{"formula": "TaCrN2", "sg": "Pmm2, orthorhombic", "xc": "RPBE", "density of states within about 0.2 eV of the Fermi energy [states/eV per atom]": 0.465, "mean Fermi velocity ⟨v_F⟩ [10⁵ m/s]": 2.464, "near-E_F spin polarization [%]": -2.36, "largest local spin magnetic moment μ_spin [Bohr magnetons]": 0.496}
{"formula": "bcc strontium", "xc": "PBE", "density of states within about 0.2 eV of the Fermi energy [states/eV per atom]": 1.142}
{"formula": "BaMnWHfO6", "sg": "F-43m, cubic", "xc": "PBEsol", "remark": "doubtful", "density of states within about 0.2 eV of the Fermi energy [states/eV per atom]": 0.808, "near-E_F spin polarization [%]": 33.71}
{"formula": "HfTi3N2", "sg": "Amm2, orthorhombic", "case": "+0.5% axial strain in the [010] direction", "xc": "RPBE", "density of states within about 0.2 eV of the Fermi energy [states/eV per atom]": 0.504, "strain energy per atom [meV per atom]": 0.340, "axial stress under uniaxial loading (tensile positive) [GPa]": 1.533}